Calculated properties

HSE06 + SOC gives In0.4375Al0.5625P/AlAs0.6875P0.3125 on GaAs(001) an electron barrier from the first layer into the second of -0.159 eV. HSE06 + SOC predicts that GaSb/InAs0.6875Sb0.3125 on GaSb(001) has an electron barrier from the first layer into the second of -0.728 eV and a computed second layer's gap of 0.097 eV. HSE06 + SOC gives the In0.4375Al0.5625As0.4375P0.5625–In0.3125Ga0.6875As heterointerface grown on GaAs(001) an electron barrier from the first layer into the second of -0.422 eV. HSE06 + SOC gives Al0.75Ga0.25P0.6875Sb0.3125/In0.4375Al0.5625P on GaAs(001) an electron barrier from the first layer into the second of 0.048 eV and a computed second layer's gap of 2.257 eV.